DFT results

WIrO5 (#38), Nb-for-W substitution, substituted fraction x = 1/4 by PBE → density of states within about 0.4 eV of the Fermi level 0.262 states/eV per atom
SnTiO4 (#186) by PBEsol → energy of formation -2.18 eV per atom